First-principles data

hybrid DFT (HSE06) run on Cu3AgCd2Si2Te8 [C2] finished: mass per unit volume = 5.713 g/cm³, ⟨dNN⟩ = 2.601 Å, unit cell dimension a = 8.780 Å, b = 12.06 Å, unit cell dimension c = 8.788 Å, cell angle beta (conventional cell) = 90.02 degrees
r²SCAN+D3(BJ) run on Ti2F3I3 [Amm2] finished: mass per unit volume = 4.033 g/cm³, ⟨dNN⟩ = 2.291 Å, unit cell dimension a = 5.459 Å, unit cell dimension c = 8.154 Å, average bond length from I to its 2 closest atoms = 2.743 Å
DFT (r2SCAN) run on NbW2Pt2Si6 [Cm] finished: mass per unit volume = 10.62 g/cm³, ⟨dNN⟩ = 2.505 Å, unit cell dimension a = 8.824 Å, b = 3.323 Å, unit cell dimension c = 11.20 Å, cell angle beta (conventional cell) = 104.0 degrees
DFT (r2SCAN) run on Al3GaPSb3 [Pm] finished: mass per unit volume = 4.190 g/cm³, ⟨dNN⟩ = 2.552 Å, unit cell dimension a = 7.348 Å, b = 4.246 Å, unit cell dimension c = 14.11 Å, cell angle beta (conventional cell) = 100.0 degrees
DFT (r2SCAN) run on Co6Ge2Si [P-62m] finished: mass per unit volume = 8.586 g/cm³, ⟨dNN⟩ = 2.365 Å, unit cell dimension a = 6.592 Å, unit cell dimension c = 2.708 Å, average bond length from Co to its 12 closest atoms = 2.551 Å
DFT-PBEsol run on NaLiPdZnO4 [P2/m] finished: mass per unit volume = 5.352 g/cm³, ⟨dNN⟩ = 2.097 Å, unit cell dimension a = 5.366 Å, b = 3.025 Å, unit cell dimension c = 5.444 Å, cell angle beta (conventional cell) = 111.1 degrees
DFT (r2SCAN) run on Ba7SrGe4As8 [P1] finished: mass per unit volume = 5.139 g/cm³, ⟨dNN⟩ = 2.748 Å, unit cell dimension a = 7.679 Å, b = 8.735 Å, unit cell dimension c = 9.721 Å, average bond length from Ba to its 7 closest atoms = 3.423 Å
DFT (r2SCAN) run on MgCoCuO3 [Pmn21] finished: mass per unit volume = 5.611 g/cm³, ⟨dNN⟩ = 1.993 Å, unit cell dimension a = 4.131 Å, b = 3.054 Å, unit cell dimension c = 9.137 Å, average bond length from Cu to its 4 closest atoms = 2.029 Å